First-principles data

- Cu (space group Fm-3m), Ni-C pair (Ni on Cu's site and interstitial C), 108-site supercell, 4.03 Å apart, sharing 1 host neighbour, C beside 6 Cu: DFT (r2SCAN) magnetic moment of Ni 0.00 μB, magnetic moment of C 0.00 μB
- the reaction Hf(CH2)(CH3)* → Hf(CH3)* + CH2* on Si-terminated HfSi(210) (axes b < c < a): rev-vdW-DF2 (remark: this method puts whole depositions too far uphill) reaction energy (each species adsorbed separately) 0.42 eV
- adsorbate-free Rh(111) surface, ordered monolayer of the carboxylic acid C7HF5O2 (R-COOH → RCOO* + ½ H2, R = pentafluorophenyl), surface density 4.02 molecules per nm², 2 in each cell: BEEF-vdW on rev-vdW-DF2 geometries (remark: not checked against measurements) reaction energy per molecule (from the uncoated surface and the gas, negative if favourable) -1.17 eV, work function of the uncoated surface 5.36 eV
- a shorted capacitor of polar (Pca21) Hf0.5Zr0.5O2 (001) between Si-ended CoSi2(001) electrodes, 8 cation planes thick, ordered alloy, fluorite-type CoSi2 strained to fit the film, abrupt single-domain model, polarization counted from cubic fluorite, with 1/2 O added for each outermost cation at its top interface, polarized away from the top interface: r2SCAN+rVV10 (remark: not checked against measurements; the electrode is strained by up to 5.1%) shift of the top interface's electron barrier from the stoichiometric interface's 1.02 eV